DFT results

Within r2SCAN meta-GGA, ZrTiSbAs (#164) is found to have an average Bader charge of Zr of 1.54 e, an average Bader charge of Ti of 1.38 e, an average Bader charge of Sb of -1.22 e and an average Bader charge of As of -1.70 e.

Within r2SCAN meta-GGA, Ti6FeGe2 (#189) is found to have an average Bader charge of Ti of 1.01 e, an average Bader charge of Fe of -2.33 e and an average Bader charge of Ge of -1.85 e.

CaP2 (#14) was studied in r2SCAN meta-GGA, where its average Bader charge of Ca equals 1.47 e and its average Bader charge of P equals -0.73 e.

Within r2SCAN meta-GGA, tetragonal Rb2KScF6 is found to have an average Bader charge of Rb of 0.91 e, an average Bader charge of K of 0.89 e, an average Bader charge of Sc of 2.23 e and an average Bader charge of F of -0.82 e.

RhCuZn6 (#25) was studied in r2SCAN meta-GGA, where its average Bader charge of Rh equals -0.78 e, its average Bader charge of Cu equals -0.21 e and its average Bader charge of Zn equals 0.16 e.

Cd(NH3)2B6O10N2H6 (#43) was studied in r2SCAN+rVV10, where its average Bader charge of Cd equals 1.34 e, its average Bader charge of B equals 2.43 e, its average Bader charge of O equals -1.62 e, its average Bader charge of N equals -1.29 e and its average Bader charge of H equals 0.45 e.

Within r2SCAN meta-GGA, VAu4 (#87) is found to have an average Bader charge of V of 1.28 e and an average Bader charge of Au of -0.32 e.

Within r2SCAN meta-GGA, AgVO3 (silver vanadium trioxide) (#148) is found to have an average Bader charge of Ag of 0.80 e, an average Bader charge of V of 2.29 e and an average Bader charge of O of -1.03 e.

Within r2SCAN meta-GGA, PrNiIn (P-62m) is found to have an average Bader charge of Pr of 1.33 e, an average Bader charge of Ni of -0.98 e and an average Bader charge of In of -0.36 e.

Ta2Ru3 (#139) was studied in r2SCAN meta-GGA, where its average Bader charge of Ta equals 1.37 e and its average Bader charge of Ru equals -0.91 e.

SnAs4S7 (#11) was studied in r2SCAN+rVV10, where its average Bader charge of Sn equals 1.13 e, its average Bader charge of As equals 0.89 e and its average Bader charge of S equals -0.67 e.

Within r2SCAN meta-GGA, ZrTi2W (#123) is found to have an average Bader charge of Zr of 0.14 e, an average Bader charge of Ti of 0.81 e and an average Bader charge of W of -1.72 e.